DFT results

Calculations on trigonal CaMg2P2 in P-3m1 with DFT-r2SCAN yield a calculated density of 2.32 g/cm^3, a decomposition energy (negative if stable) of -109 meV atom⁻¹ and a cohesive energy of 3.60 eV/atom.
Calculations on rhombohedral GeSiH2F6 in R3m with rev-vdW-DF2 yield a calculated density of 2.29 g/cm^3 and a decomposition energy (negative if stable) of 131 meV atom⁻¹.
With DFT-r2SCAN, we obtain for monoclinic ThCmO2(BO3) in Cm a calculated density of 8.93 g/cm^3, a decomposition energy (negative if stable) of 124 meV atom⁻¹ and a cohesive energy of 7.21 eV/atom.
With DFT-r2SCAN, we obtain for trigonal potassium scandium double tungstate in P-3m1 a calculated density of 4.60 g/cm^3 and a cohesive energy of 6.30 eV/atom.
Calculations on tetragonal Na2PdGeO4 in P4/nmm (no spin) with DFT-r2SCAN yield a calculated density of 4.05 g/cm^3 and a cohesive energy of 4.18 eV/atom.
Calculations on orthorhombic Cs2NiSb2 in Pmma with DFT-r2SCAN yield a calculated density of 4.56 g/cm^3, a decomposition energy (negative if stable) of 66 meV atom⁻¹ and a cohesive energy of 2.65 eV/atom.
With r2SCAN+rVV10, we obtain for tetragonal HgSnPo in P4/nmm a calculated density of 9.38 g/cm^3, a cohesive energy of 2.28 eV/atom and a density of states at the Fermi level of 0.099 per eV per atom.
Calculations on cubic Hf3ZrN4 in Pm-3m with DFT-PBE yield a calculated density of 11.96 g/cm^3, a decomposition energy (negative if stable) of 5 meV atom⁻¹, a cohesive energy of 7.50 eV/atom and a density of states at the Fermi level of 0.33 per eV per atom.
Calculations on orthorhombic Tl4ZrO4 in Pnnm (no spin) with r2SCAN+rVV10 yield a calculated density of 8.82 g/cm^3 and a cohesive energy of 4.65 eV/atom.
With DFT-r2SCAN, we obtain for Li8Sb2S7 in P2 a calculated density of 2.39 g/cm^3, a decomposition energy (negative if stable) of 71 meV atom⁻¹ and a cohesive energy of 3.36 eV/atom.
When KLuF4 (phase not stated) is measured, the density is 5.2 g/cm³. Calculations on KLuF4 in I41/amd with DFT-r2SCAN yield a calculated density of 5.53 g/cm^3, a decomposition energy (negative if stable) of 63 meV atom⁻¹ and a cohesive energy of 5.33 eV/atom.
Calculations on Fe5Co2Ge in Fmmm with DFT-PBE yield a calculated density of 8.35 g/cm^3, a decomposition energy (negative if stable) of 23 meV atom⁻¹, a cohesive energy of 4.87 eV/atom and a density of states at the Fermi level of 0.67 per eV per atom.
Calculations on Si2B2O7 in Cm with DFT-r2SCAN yield a calculated density of 1.26 g/cm^3, a decomposition energy (negative if stable) of 36 meV atom⁻¹ and a cohesive energy of 6.55 eV/atom.
Calculations on tetragonal CsNaSe in P4/nmm with r2SCAN+rVV10 yield a calculated density of 3.97 g/cm^3, a decomposition energy (negative if stable) of -53 meV atom⁻¹ and a cohesive energy of 2.88 eV/atom.
Calculations on cerium brannerite (CeTi2O6) with DFT-PBE yield a calculated density of 4.82 g/cm^3, a decomposition energy (negative if stable) of 4 meV atom⁻¹ and a cohesive energy of 6.92 eV/atom.
Calculations on PbSb2O6 in P-31m with r2SCAN+rVV10 yield a calculated density of 6.95 g/cm^3, a decomposition energy (negative if stable) of -64 meV atom⁻¹ and a cohesive energy of 4.47 eV/atom.
As measured, Sb2O3 (phase not stated) has a density of 5.67 g/cm³ (powder, white pigment, printed as relative density) and a cohesive energy of 4.14 eV per atom (heats of formation). Calculations on orthorhombic antimony sesquioxide in Pnn2 with DFT-PBE yield a calculated density of 5.40 g/cm^3, a decomposition energy (negative if stable) of 116 meV atom⁻¹ and a cohesive energy of 4.12 eV/atom.
Calculations on tetragonal PrCo4B3 in P4/nbm with DFT-PBE yield a calculated density of 7.43 g/cm^3, a decomposition energy (negative if stable) of 194 meV atom⁻¹ and a density of states at the Fermi level of 1.06 per eV per atom.
With r2SCAN+rVV10, we obtain for BrCl in C2/m a calculated density of 2.91 g/cm^3, a decomposition energy (negative if stable) of 142 meV atom⁻¹ and a cohesive energy of 1.39 eV/atom.
With r2SCAN+rVV10, we obtain for orthorhombic BeInI4 in P222 a calculated density of 4.32 g/cm^3, a decomposition energy (negative if stable) of 50 meV atom⁻¹ and a cohesive energy of 2.62 eV/atom.
When KAuO2 (Pmmm) is measured, the density is 7.06 g/cm³ (X-ray powder diffraction). Calculations on orthorhombic potassium aurate(III) in Pmmm with DFT-r2SCAN yield a calculated density of 7.01 g/cm^3 and a cohesive energy of 3.40 eV/atom.
Measurements on Li2TiO3 (β, C2/c) find a density of 3.413 g/cm³ (ceramic, biphasic sample, nominal 20 mol% Li2TiO3 in Li4SiO4, XRD Rietveld refinement). Calculations on orthorhombic lithium metatitanate in Cmc21 with r2SCAN+U yield a calculated density of 2.75 g/cm^3.
With DFT-r2SCAN, we obtain for cubic double perovskite Ba2GdRuO6 a calculated density of 7.03 g/cm^3, a decomposition energy (negative if stable) of -63 meV atom⁻¹ and a cohesive energy of 5.85 eV/atom.
With DFT-PBEsol, we obtain for rhombohedral LiLa2NiO6 in R-3 a calculated density of 6.73 g/cm^3 and a density of states at the Fermi level of 0.79 per eV per atom.
Calculations on cubic Ca7Ge in Fm-3m with DFT-r2SCAN yield a calculated density of 2.00 g/cm^3, a decomposition energy (negative if stable) of 280 meV atom⁻¹, a cohesive energy of 2.30 eV/atom and a density of states at the Fermi level of 1.10 per eV per atom.
With DFT-r2SCAN, we obtain for trigonal V9Si7N2 in P312 (no spin) a calculated density of 5.37 g/cm^3, a cohesive energy of 5.34 eV/atom and a density of states at the Fermi level of 0.58 per eV per atom.
Calculations on tetragonal RbBaHfTaO6 in P4/nmm with DFT-r2SCAN yield a calculated density of 8.11 g/cm^3 and a cohesive energy of 6.69 eV/atom.
With DFT-r2SCAN, we obtain for trigonal SrMg2FeH8 in P-3m1 (no spin) a calculated density of 2.94 g/cm^3 and a cohesive energy of 2.82 eV/atom.
With DFT-r2SCAN, we obtain for monoclinic FeRuO3F2 in C2 a calculated density of 5.24 g/cm^3, a decomposition energy (negative if stable) of 84 meV atom⁻¹ and a cohesive energy of 4.67 eV/atom.
With DFT-PBE, we obtain for tetragonal LiY2F7 in P4/mbm a calculated density of 3.18 g/cm^3, a decomposition energy (negative if stable) of 38 meV atom⁻¹ and a cohesive energy of 5.67 eV/atom.
With r2SCAN+rVV10, we obtain for half-Heusler TiPdSn a calculated density of 7.80 g/cm^3, a decomposition energy (negative if stable) of -83 meV atom⁻¹ and a cohesive energy of 4.92 eV/atom.
With DFT-PBE, we obtain for tetragonal TbOBr in P4/nmm a calculated density of 6.00 g/cm^3 and a decomposition energy (negative if stable) of -78 meV atom⁻¹.